Simulation summary

Task: estimate the HSE06 result for In2RuZr6 (#189).
Answer: second-order elastic constant C33 165.4 GPa, second-order elastic constant C44 52.79 GPa, νH 0.325, speed of sound (longitudinal, polycrystalline) 4.644 km s⁻¹, aggregate shear-wave velocity VS 2.365 km s⁻¹ and θD from elastic constants 282.0 K

Q: What does PBEsol give for Sn2AuCo (#164)?
A: The second-order elastic constant C33 is 227.0 GPa, the second-order elastic constant C44 is 62.60 GPa and the νH is 0.325.

Task: estimate the PBEsol result for Cu7Zn2 (P-62m).
Answer: second-order elastic constant C33 262.6 GPa, second-order elastic constant C44 25.95 GPa, νH 0.360, speed of sound (longitudinal, polycrystalline) 4.874 km s⁻¹, aggregate shear-wave velocity VS 2.278 km s⁻¹ and θD from elastic constants 335.3 K

Q: What does PBEsol give for In2ScY2 (#127)?
A: The second-order elastic constant C33 is 92.40 GPa, the second-order elastic constant C44 is 53.90 GPa, the νH is 0.230, the speed of sound (longitudinal, polycrystalline) is 4.645 km s⁻¹, the aggregate shear-wave velocity VS is 2.749 km s⁻¹ and the θD from elastic constants is 304.4 K.